Compound	Symmetry	Case	Functional	Remark	Result
Al3S4	Fd-3m	-	vdW-DF-C09	-	DOS within ~0.4 eV of EF 0.234 states/eV per atom
Hg6S5Se	C2/m	-	r2SCAN meta-GGA	doubtful	DOS within ~0.4 eV of EF 0.318 states/eV per atom
B4N3As	C2/m	on the lattice of B4N3P	rVV10	-	DOS within ~0.4 eV of EF 0.148 states/eV per atom
YRu4Al8	I4/mmm	on the lattice of YFe4Al8	RPBE	-	DOS within ~0.4 eV of EF 0.659 states/eV per atom
Sn7Si5	P3m1	-	DFT (PBE)	-	DOS within ~0.4 eV of EF 0.188 states/eV per atom
ScTaInC	P-6m2	-	DFT (PBEsol)	-	DOS within ~0.4 eV of EF 0.373 states/eV per atom
LiNi6In3Sb3	P-6m2	-	DFT (PBE)	-	DOS within ~0.4 eV of EF 0.497 states/eV per atom
PdSe2	Pa-3	-1.5% biaxial strain in the (111) plane, other dimensions held	DFT (PBE)	-	DOS within ~0.4 eV of EF 0.555 states/eV per atom; strain energy Es 5.552 meV atom⁻¹; average in-plane normal stress (+ tensile, − compressive) -2.994 GPa
TiW2MoS8	P3m1	+3% uniaxial strain along [11-20]	optB88-vdW	-	DOS within ~0.4 eV of EF 0.140 states/eV per atom; strain energy Es 9.134 meV atom⁻¹; applied uniaxial stress (σ > 0 for tension) 5.252 GPa
LiMg2O4	Imma	-	DFT (PBEsol)	doubtful	DOS within ~0.4 eV of EF 0.162 states/eV per atom
WMo3	C2/m	Immm order	DFT (PBE)	-	DOS within ~0.4 eV of EF 0.607 states/eV per atom; E − E(P2/m ordering) -1.483 meV atom⁻¹
Ti2Si4C5	R-3m	-	optB88-vdW	-	DOS within ~0.4 eV of EF 0.239 states/eV per atom